In the lab, unstrained GaAs (sphalerite, F-43m) shows a band gap of 1.42 eV (298 K). With GW (G0W0@PBE), we obtain for zinc-blende GaAs (F-43m) (shear strain of +0.75% between the [110] and [001] directions) a theoretical smallest direct gap of 1.185 eV.
With WC, we obtain for KLaO2 (R-3m) a theoretical smallest direct gap of 3.779 eV.